DFT results

Within PBEsol, B<sub>2</sub>CCo<sub>2</sub>Gd in I4/mmm is found to have a density of states within about 0.2 eV of the Fermi level of 0.733 states/eV per atom, a spin polarisation near the Fermi level of 15.33 % and a largest spin moment on one atom of 6.754 μB.
Ge<sub>6</sub>PbSi<sub>5</sub> in P3m1 was studied in LDA, where its density of states within about 0.4 eV of the Fermi level equals 0.170 states/eV per atom.
Within r²SCAN+D4, a sheet of InGaS2 in P63mc (3 layers) is found to have a cleavage energy of 0.2 J/m².
Within r²SCAN+rVV10, Sn<sub>5</sub>Te<sub>7</sub> in P-3m1 is found to have a density of states within about 0.4 eV of the Fermi level of 0.487 states/eV per atom.
Within r²SCAN, the (001) surface of YWN2 in Pnma (15.6 Å film) is found to have a surface energy of 2.4 J/m².
Within PBEsol, Sb<sub>Pt</sub> in Ag<sub>3</sub>Pt in Pm-3m (sublattice concentration 1/8) is found to have a substitution energy of -0.3 eV.
Within MACE-MPA-0 (machine-learned potential), NdY3S6 in P21/m is found to have an energy of formation of -2.1 eV per atom.
Within PET-OMAD-S (machine-learned potential), neutral H<sub>i</sub> in CRu<sub>2</sub>YZn<sub>2</sub> in P4/mmm (24-atom supercell, referenced to the pure elements) is found to have a defect formation energy of 0.0 eV.
The (10-10) surface of Al<sub>3</sub>RuTi<sub>2</sub> in P6<sub>3</sub>/mmc (13.2 Å thick film) was studied in r²SCAN, where its mean distance to the nearest neighbour equals 2.632 Å, its distance between the film's outermost nuclei equals 12.07 Å and its shortest distance between two atoms equals 2.482 Å.
Within PBEsol, Ag<sub>4</sub>PtTi<sub>7</sub> in C2/m is found to have a volume of 16 Å³ per atom.
Within r²SCAN, Ca<sub>2</sub>GaLaN in Cmmm is found to have a density of states within about 0.4 eV of the Fermi level of 0.763 states/eV per atom.
Within HSE06, neutral W<sub>Cr</sub> in CrN<sub>4</sub>V<sub>2</sub>W in P-6m2 (32-atom supercell, referenced to the pure elements) (remark: doubtful: it includes the strain energy of another functional's geometry) is found to have a defect formation energy of -1.1 eV.